Within DD-PBE0 on HSE06 geometries, a gold-on-gallium substitution (Au_Ga) in gallium phosphide (charge +1, spin 3/2, about Td symmetry) (remark: the ground state is unsure) is found to have a total net spin on gold atoms of 0.47 electrons, a total net spin on gallium atoms of 0.32 electrons and a total net spin on phosphorus atoms of 2.21 electrons.
Within BEEF-vdW on rescaled rev-vdW-DF2 geometries, out-diffusion of fluorine at the Al-terminated (001) surface of θ-CuAl2 (the most weakly bound atom of an adsorbed layer of 9.6 F atoms/nm² (7 per cell), with the others left on the surface, from its most stable site 2.15 to 5 Å deep to that up to 2.15 Å deep) (remark: not checked against measurements; the layer reconstructs the surface, and other reconstructions may be lower; a whole plane shifted sideways, so it may depend on the slab's size; the saddle leads to a state with a displaced host atom) is found to have an overall energy barrier without zero-point correction of 0.42 eV.
Within r2SCAN, gallium antimonide in F-43m (in biaxial tension in (100), equal strains in the plane, free along its normal) is found to have an average in-plane true stress at 0.8% biaxial strain of 0.71 GPa, an average in-plane true stress at 2% biaxial strain of 1.69 GPa, an average in-plane true stress at 4% biaxial strain of 3.13 GPa, an average in-plane true stress at 6% biaxial strain of 4.34 GPa, an average in-plane true stress at 8% biaxial strain of 5.34 GPa and an average in-plane true stress at 10% biaxial strain of 6.13 GPa.
Within r2SCAN+rVV10//rev-vdW-DF2, N2H4 adsorbed on Mo(110) precovered with 5.3 I per nm² (1.12 nm² cell) (remark: the same calculation in rev-vdW-DF2 missed its lab check on clean surfaces) is found to have a chemisorption or physisorption energy (negative if bound) of -1.44 eV and a ΔE_ads relative to the clean surface (positive = weaker adsorption) of 0.44 eV.
An ordered substitutional alloy with Ge occupying 1/16 of the Ru sites in ruthenium in P63/mmc (neutral Ru15Ge cell of symmetry P-6m2, in tension along [0001], other stresses relaxed) was studied in r2SCAN (remark: run without spin, though a magnetic state lies lower at the highest stress), where its stored elastic energy at 11.2% elongation equals 193.2 meV per atom, its stored elastic energy at 12.5% elongation equals 229.2 meV per atom and its stored elastic energy at 15% elongation equals 293.2 meV per atom.
Within r2SCAN ΔSCF on r2SCAN+rVV10 geometries, a C atom (in C5H5; bonded to H and 2 C; C-C 1.42 Å) of the adsorbed product of the step MgCp2 → Mg(C5H5)* + C5H5* on bare Si(100), with buckled dimers (p(2×2)) (coverage 0.85 per nm²) (remark: not checked against measurements; the product may have lower forms) is found to have a ΔEi of the C 1s level w.r.t. C bonded to H, 2 C and Mg in gaseous MgCp2 of 2.52 eV.
Within r2SCAN+rVV10, the band of the C-H stretch of CH bonded to two O (one mode per cell) at the reacting site after the step O-Ru(C5H5)* + HCOOH → O-Ru(O2CH)* + CpH (earlier: RuCp2 binds at O-H and loses Cp as CpH) on α-cristobalite SiO2(101) with 4.9 single silanols per nm² (1.6 nm² cell) (remark: not checked against measurements; the product may have lower forms) is found to have an infrared intensity I⊥ (per cell, field perpendicular to the surface plane) of 7.1 km/mol.
Within optB88-vdW//rev-vdW-DF2, AlI3 on Al/Co-terminated CoAl(110) with 3.3 preadsorbed PF3 per nm² (0.91 nm² cell) (remark: the same calculation in rev-vdW-DF2 missed its lab check on clean surfaces; an adsorbed state may be short-lived; an adsorbate has partly split; it may split as it lands; a ligand has nearly left the adsorbed molecule) is found to have a ΔE_ads relative to the clean surface (positive = weaker adsorption) of 1.18 eV.
The reaction Al(CH3)3(g) → Al(CH3)2* + CH3* (dissociative adsorption) at two atoms of one trimer (bare As and bare As) on (111)B-oriented InAs with a clean 2×2 surface (1.92 nm² cell) was studied in HSE06-D3(BJ)//r2SCAN+rVV10 (remark: not checked against measurements), where its ΔE_ads before reaction (negative if bound) equals -0.90 eV and its E(product, best site found) − E(separated reactants) equals -1.27 eV.
Within HSE06 ΔSCF on r2SCAN geometries, a Ga atom (with a share of the trapped electrons; neighbours O at 1.87, 1.89 and 1.94 Å; nearest metal Zn at 2.34 Å; 2.52 Å from the defect) at interstitial H (charge -1; as a hydroxyl; nearest metals Ga at 2.3 Å, Zn at 2.5 Å, Ga at 2.5 Å, Ga at 2.8 Å and Zn at 3.0 Å) in amorphous 1:1:2 indium-gallium-zinc oxide (remark: not checked against measurements; a learned potential made the glass; metals trap two of the electrons, and in HSE06 such forms are almost never as stable as charge +1; includes a lasting rearrangement of the glass; without the cell's charged background, about 0.2 eV higher per unit of positive charge) is found to have a Ga 2p core-level shift (CLS) from the mean Ga binding energy in the pristine film of -0.81 eV.
Within r2SCAN, a Ga atom (neighbours O at 1.79, 1.89 and 1.90 Å; H at 1.53 Å; nearest metal Ga at 3.06 Å; 1.53 Å from the defect) at interstitial H (charge -1; as H on metal; nearest metals Ga at 1.5 Å, Ga at 1.9 Å, Ga at 2.8 Å, In at 3.0 Å and Ga at 3.1 Å) in amorphous In-Ga-O with In:Ga = 1:2 (remark: such values missed their lab check; a learned potential made the glass; usually not the lowest form at this charge) is found to have a nuclear quadrupole coupling constant C_Q of ⁷¹Ga of -31.8 MHz and an electric field gradient asymmetry parameter of 0.35.
Within RPBE on r2SCAN geometries, the recoil ejection of AlCl from the surface of α-Al2O3(0001), clean to start with, with oxygen replaced by 2 chlorine atoms at 5.1 per nm² (kick along the outward normal to the group fragment of 1 Al and 1 Cl as a whole with ligands that it shared with its neighbours, which has 2 Al-O, 2 Al-Cl and 1 Cl-Al bonds to the surface and whose Al lies 4.32 Å below the highest atom, 1.37 nm² cell at 0 K) (remark: not checked against measurements) is found to have a frozen-atom removal energy (to take neutral fragment of 1 Al and 1 Cl far away with every atom frozen) of 8.70 eV.
[Ti(H2PO4)(H3PO4)(OH)(H2O)3]2+ (solvent: water) (octahedral, singlet, ligand bound by 2 phosphoryl O, protonated at phosphoryl O ×5; ligand, in any protonation state: phosphate) was studied in ωB97M-V/SMD//B3LYP-D4 with no outer waters, where its HOMO level equals -11.720 eV, its LUMO level (possibly a diffuse orbital) equals -1.056 eV, its continuum solvation energy equals -898.5 kJ mol⁻¹ and its electric dipole moment μ (centre-of-mass origin) equals 18.37 D.
Within HSE06 on r2SCAN geometries, an O atom (bonded to 3 In; 3.84 Å from the defect) at an O vacancy (charge 0; the missing O was bonded to 4 In; nearest metals In at 1.7 Å, In at 2.0 Å, In at 2.3 Å, In at 2.7 Å and In at 3.4 Å) in am-In2O3 (remark: such values missed their lab check; a learned potential made the glass) is found to have a ¹⁷O QCC (C_Q) of 5.54 MHz.
An O atom (bonded to 2 In and 1 Ga; 2.80 Å from the defect) at an O vacancy (charge +2; the missing O was bonded to 2 Ga and 1 Zn; nearest metals Zn at 2.2 Å, In at 2.5 Å, Ga at 2.7 Å, Ga at 3.0 Å and Zn at 3.2 Å) in amorphous 2:3:1 indium-gallium-zinc oxide was studied in r2SCAN (remark: not checked against measurements; a learned potential made the glass; without the cell's charged background, about 0.2 eV higher per unit of positive charge; with the core hole its sign may differ), where its O 1s binding energy shift without final-state effects, relative to the O average in the defect-free film equals 0.08 eV and its initial-state ΔBE(O 1s) vs. the same atom without the defect equals -0.21 eV.
A recoil event initiated on the nitrogen sublattice of disilicon dinitride oxide (sinoite structure, axes c < b < a, bonded to 3 Si, 200-atom cell at 0 K, kicked about 3° off [100], 59° from pointing at a bonded neighbour, on a line that passes 1.1 Å from the O atom 2.5 Å ahead, one trajectory after a recoil of 18.8 eV) was studied in HSE06 on r2SCAN geometries (remark: not checked against measurements), where its maximum potential energy along the trajectory relative to the perfect crystal equals 15.39 eV.